DFT results

WC predicts that BeZrSi [P6$_3$/mmc, #194] ((10-10) biaxial strain, ε = -0.75%) has a calculated band-gap energy of 0.0 eV.